DFT results

Formula  Space group  Method  Formation energy [eV per atom]
Ge2Sc2O5  P-3m1  rVV10  -2.3
MnCo2Ni  Pmm2  PBE  0.0